Al on Y's site next to Si on Y's site in cubic Y2O3 (Ia-3) (charge -1, on the Y site with 6 O at 2.28 Å and the Y site with 6 O at 2.25 to 2.33 Å, atom: Al with 4 O at 1.79 to 1.88 Å, part of the defect) was studied in r2SCAN, where its ground-state q$_{Bader}$(Al) equals 2.47 e.